DFT results

When CuBC4N4 (space group #215) (under biaxial strain of -1% in the (110) plane) is calculated with DFT-HSE06, the calculated smallest direct gap is 4.929 eV, the energy relative to the unstrained cell is 0.578 meV/atom and the mean in-plane stress, positive in tension is -0.481 GPa. We ran DFT-r2SCAN on Pb3STe2 (space group #71) (under biaxial strain of -1.5% in the (010) plane) and found that its calculated smallest direct gap is 0.763 eV.